HSE06 predicts that the nitrogen–vacancy pair (N_Ge–V_Ge) in Ge (at the measured lattice, charge -2, spin 1/2, about Cs symmetry, nucleus: Ge with 4 Ge at 2.46 to 2.53 Å, 2.53 Å from the atom with the most spin, mean of 2 alike) (remark: probably depends on the cell's size; sensitive to the k-mesh; the isotropic part lacks core polarization) has a principal ⁷³Ge hyperfine value (smallest in size) of -26.0 MHz, a principal ⁷³Ge hyperfine value (middle in size) of -26.9 MHz and a principal ⁷³Ge hyperfine value (largest in size) of -37.3 MHz.